DFT results

MS2 gives Sc substituting for Hf (site 3 of 3) in Hf5Co4Ni [P4/mmm] (10% Sc) (remark: doubtful) a cell spin magnetic moment of 8.956 μB and a max. atomic spin moment ms of 1.372 μB.

DFT (r2SCAN) predicts that the (10-10) surface of KSnAs [P63mc] (3.6 Å film) has an ionization potential of 4.36 eV.

DFT (LDA) predicts that the (10-10) surface of Ni2P [P-62m] (5.0 Å film) has a WF of 5.06 eV.

DFT (r2SCAN) predicts that a (010)-oriented film of ordered CaSn0.5Ge0.5 (about 9 Å thick (on the ordered crystal's own axes), with Ba for the outermost Ca) has a density of states within about 0.2 eV of the Fermi energy of 0.545 states/eV per atom.

DFT-PBEsol predicts that BaTiO3 [Pmm2] (under +1.5% of biaxial strain in the (100) plane) has a unit-cell parameter a of 3.921 angstrom, a unit-cell parameter b of 4.019 angstrom and a unit-cell edge length c of 4.097 angstrom.

DFT-PBE predicts that a hexagonal close-packed Ni(11-20) slab (7.5 Å film) has a mean nearest-neighbour distance of 2.385 angstrom, a distance between the top and bottom atomic planes of the slab of 5.991 angstrom and a shortest interatomic distance d_min of 2.368 angstrom.

SevenNet-0 (machine-learned potential) predicts that triclinic Sr5Sb3O12 [P-1] has a formation energy of -2.27 eV/atom.

PET-MAD-S 1.6 (machine-learned potential) predicts that a Pd(Ge)^{0} center (next to 6 Pd and 3 Ti) in trigonal TiPdGe [P31m] (27-atom cell, from the pure elements) has a formation enthalpy of 0.89 eV.

MACE-MPA-0 (machine-learned potential) predicts that hexagonal RbPb2AsBr2 [P-6m2] (remark: without LO-TO splitting) has a highest optical phonon frequency at Γ of 150 1/cm.

DFT (LDA) gives a trigonal Cd2PCl(11-20) slab [P3m1] (4.3 Å film) (remark: doubtful: it includes the strain energy of another functional's geometry) a surface energy σ of 0.24 J/m^2.

DFT (LDA) gives TaPbSe2 [P-6m2] a density of states within about 0.2 eV of the Fermi energy of 0.428 states/eV per atom and an average vF of 5.091 10⁵ m/s.

DFT-PBEsol gives the (110) surface of Ru3Ag [P4/mmm] (3.8 Å film) a density of states within about 0.2 eV of the Fermi energy of 1.762 states/eV per atom.

DFT-PBEsol gives a neutral Ta vacancy in CrTaO4 [Cmmm] (24-atom cell) an average outward relaxation of the first-neighbor shell around the defect of 0.206 angstrom and a largest atomic shift in the host crystal of 0.250 angstrom.

HSE06@PBE predicts that TaNbO5 [P1] has a calculated largest eigenvalue gap in the neighborhood of the Fermi level of 4.058 eV and a calculated energy gap between occupied and unoccupied states of 4.058 eV.

DFT-PBE gives an O(i)^{0} center in rhombohedral ordered Cs0.5K0.5Br [R-3m] (28-atom cell) a calculated largest eigenvalue gap in the neighborhood of the Fermi level of 2.716 eV and a calculated energy gap between occupied and unoccupied states of 2.716 eV.

DFT-PBE predicts that orthorhombic In2GaPAs2 [Imm2] has a unit-cell parameter a of 4.184 angstrom, a unit-cell parameter b of 4.219 angstrom and a unit-cell edge length c of 18.07 angstrom.

DFT (r2SCAN) gives an orthorhombic Ga2AlNP2(100) slab [Imm2] (7.3 Å film) an ionization potential of 5.37 eV.

DFT-PBEsol predicts that a neutral Ti vacancy (site 3 of 4) in Hf3TaTi4Si8 [Pm] (32-atom cell) has a density of states within about 0.4 eV of the Fermi energy of 0.407 states/eV per atom.

rSCAN predicts that a V(B)^{0} center (site 7 of 9) in monoclinic B12P6As3BiSb2 [Pm] (24-atom cell, from the pure elements) (remark: doubtful: it includes the strain energy of another functional's geometry) has a formation enthalpy of 0.88 eV.

PBEsol+D3 predicts that a V(Al)^{0} center (site 5 of 5) in rhombohedral ordered AlP0.2As0.8 [R3m] (30-atom cell, from the pure elements) (remark: doubtful: it includes the strain energy of another functional's geometry) has a formation enthalpy of 4.39 eV.

RPBE gives a Zr(Ta) center in orthorhombic Ta2O5 [Cmmm] (1 in 8) a calculated largest eigenvalue gap in the neighborhood of the Fermi level of 2.381 eV and a calculated energy gap between occupied and unoccupied states of 0.000 eV. In the lab, Ta2O5 (phase not stated) shows a band gap of 4.0 eV (n-type).

DFT (LDA) predicts that a 2D form of 4H-SnS2 [P6_3mc] (1 layer) has an EA of 5.53 eV. Experimentally, SnS2 (P-3m1) has an electron affinity of 4.16 eV (single crystal, 300 K, slight surface contamination, possible band bending, XPS and IPES).

DFT-PBEsol gives trigonal InGaAsSb [P3m1] a calculated energy band gap of 0.00 eV.

PBE0@PBE gives a (100) film of RbC2N3 (about 9 Å thick, with P for the outermost N) an ionization potential of 6.06 eV.